Simulation summary

Sr2CaBN3 (space group P4/mmm), holes by r2SCAN with spin–orbit coupling -> 600 K Seebeck coefficient when doped to 1e+18 carriers per cubic centimeter 666 μV/K, 600 K Seebeck coefficient when doped to 1e+19 carriers per cubic centimeter 468 μV/K, 600 K Seebeck coefficient when doped to 1e+20 carriers per cubic centimeter 270 μV/K, 600 K Seebeck coefficient when doped to 1e+21 carriers per cubic centimeter 84 μV/K